DFT results

| formula | symmetry | functional | remark | result |
|---|---|---|---|---|
| monoclinic GaNi2Ge | P2_1 | DFT (r2SCAN) | - | average Bader volume per Ni atom 11.8 Å³; average Bader volume per Ga atom 12.1 Å³; average Bader volume per Ge atom 13.8 Å³ |
| monoclinic GaScBi2O6 | P2_1/c | DFT (r2SCAN) | - | m_h* (3° from c*) 0.92 mₑ; b-axis hole mass m_h,b 2.0 mₑ; m_h* (3° from a) 3.9 mₑ |
| tetragonal NpLa3O4Cl4 | P4mm | r²SCAN+U | - | electron occupation of the 5d subshell per lanthanum atom 1.2; lanthanum 5d band centre (filled states only, valence band top at zero) -4.57 eV; electron occupation of the 4f subshell per lanthanum atom 0.2; lanthanum 4f band centre (filled states only, valence band top at zero) -3.64 eV; electron occupation of the 6d subshell per neptunium atom 1.2; neptunium 6d band centre (filled states only, valence band top at zero) -4.64 eV |
| rhombohedral Mg9CaSr2 | R-3m | DFT (r2SCAN) | - | imaginary dielectric function ε_2 (interband only) at 0.5 eV 87; imaginary dielectric function ε_2 (interband only) at 0.75 eV 56; imaginary dielectric function ε_2 (interband only) at 1 eV 37; imaginary dielectric function ε_2 (interband only) at 1.25 eV 20; imaginary dielectric function ε_2 (interband only) at 1.5 eV 12; imaginary dielectric function ε_2 (interband only) at 2 eV 10 |
| NpCCl | C2/m | r²SCAN+rVV10 | - | b-axis hole mass m_h,b 1.4 mₑ; valence-band hole effective mass at an angle of 12° to the reciprocal axis a* 4.5 mₑ; hole effective mass at 12 degrees from the crystallographic c direction 20 mₑ |
| monoclinic PuAg2K3Br9 | C2/m | r²SCAN+U | - | average Bader volume per K atom 24.6 Å³; average Bader volume per Ag atom 20.1 Å³; average Bader volume per Pu atom 20.2 Å³; average Bader volume per Br atom 40.1 Å³ |
| tetragonal CoY4B14 | P4/mnc | DFT (r2SCAN) | - | (ρλ)_max (worst transport axis) 27.0 ×10⁻¹⁶ Ω m² |
| orthorhombic LiIO2F2 | Cmcm | DFT (r2SCAN) | - | ΔH_f -1.51 eV/atom |
| monoclinic Y8C3As2 | C2/m | DFT (r2SCAN) | - | (ρλ)_max (worst transport axis) 63.8 ×10⁻¹⁶ Ω m²; transport spin polarisation 31 % |
| triclinic Cd6Si6O19H2 | P-1 | DFT (r2SCAN) | - | electron occupation of the 4d subshell per cadmium atom 9.9; cadmium 4d band centre (filled states only, valence band top at zero) -6.05 eV; electron occupation of the 1s subshell per hydrogen atom 0.3; hydrogen 1s band centre (filled states only, valence band top at zero) -5.35 eV; electron occupation of the 3p subshell per silicon atom 0.9; silicon 3p band centre (filled states only, valence band top at zero) -4.66 eV |
| monoclinic Mn4LaGe6 | Cm | DFT (r2SCAN) | - | (ρλ)_max (worst transport axis) 68.9 ×10⁻¹⁶ Ω m²; transport spin polarisation -62 % |
| monoclinic Fe2Ca11N10 | Cm | DFT (r2SCAN) | - | shear modulus μ 30.4 GPa; E-modulus 77.8 GPa; Poisson's coefficient ν 0.28; density ρ 2.87 g/cm³; bulk modulus 57.2 GPa; elastic anisotropy (universal index) 0.86 |
| TlBr4 | C2/m | r²SCAN+rVV10 | - | effective hole mass for density of states calculations 5.9 mₑ; effective density of states in the valence band at 300 K 3.6e+20 per cm³; E(VB) − E(VB−1) 0.10 eV |
| triclinic Cu3TeO3Cl3 | P-1 | r²SCAN+U | - | electron occupation of the 5p subshell per tellurium atom 1.9; tellurium 5p band centre (filled states only, valence band top at zero) -5.34 eV; electron occupation of the 3p subshell per chlorine atom 5.6; chlorine 3p band centre (filled states only, valence band top at zero) -2.94 eV |
| C8H15B9O2Ru | P21 | r²SCAN+rVV10 shifted to the HSE06 gap | - | index of refraction for b-polarized light (589 nm) 1.89; refractive index n for 589 nm light polarised nearly normal to the b–c plane 1.91; n(589 nm) at 5° from c 2.03 |
| Mn2VGa | P4/mmm | DFT (r2SCAN) | - | Fermi-level DOS projected onto Mn 3d orbitals (per eV per Mn atom) 0.19; Fermi-level DOS projected onto V 3d orbitals (per eV per V atom) 0.34; Fermi-level DOS projected onto Ga 4s orbitals (per eV per Ga atom) 0.040; Fermi-level DOS projected onto Ga 4p orbitals (per eV per Ga atom) 0.15 |
| orthorhombic Au3Ca2Sr | Cmmm | DFT (r2SCAN) | - | electron occupation of the 5d subshell per gold atom 9.9; occupied Au 5d band center relative to the Fermi level -4.70 eV |
| hexagonal Pt2PdMg3Y3 | P-62m | DFT (r2SCAN) | - | shortest Mg–Pd distance 2.71 Å; shortest Mg–Pt distance 2.86 Å; shortest Y–Pt distance 3.00 Å |
| tetragonal ZnFeTi6 | I4/mmm | DFT (r2SCAN) | - | shear modulus μ 47.7 GPa; E-modulus 124 GPa; Poisson's coefficient ν 0.30; density ρ 5.36 g/cm³; bulk modulus 99.3 GPa; elastic anisotropy (universal index) 3.0 |
| monoclinic ordered AuTe0.5Se0.5 | Cm | r²SCAN+rVV10 | metallic, and in good metals electrons carry most of the heat | Pugh's ratio B/G 2.76; longitudinal sound velocity v_L 2.13 km s⁻¹; v_t 1.05 km s⁻¹; Debye sound velocity v_D 1.18 km s⁻¹; Debye temp. 121 K; minimum lattice thermal conductivity 0.28 W/m-K |
| HfTa2Te6 | C2/m | r²SCAN+rVV10 | - | slope of ln(magnetic moment) vs. ln(volume) 6.18; bulk modulus 28.8 GPa |
| cubic Rh4MgCa | F-43m | DFT (r2SCAN) | - | elastic stiffness constant C11 197 GPa; elastic stiffness constant C12 126 GPa; elastic stiffness constant C44 68.3 GPa |
| orthorhombic MgCaSrSbAs | Cmc2_1 | r²SCAN+rVV10 | - | average Bader volume per Sr atom 20.8 Å³; average Bader volume per Ca atom 16.4 Å³; average Bader volume per Mg atom 7.6 Å³; average Bader volume per Sb atom 52.3 Å³; average Bader volume per As atom 50.2 Å³ |
| tetragonal Al2PdNi3Hf2 | P-4m2 | DFT (r2SCAN) | - | unscreened free-carrier plasma energy ħω_p 4.59 eV; lowest plasmon energy 15.89 eV; percentage of solar radiation absorbed by an opaque slab 46 %; VLT (10 nm film) 37 %; width of the hyperbolic region 0.00 eV; mean interband ε″ (800–2500 nm) 29 |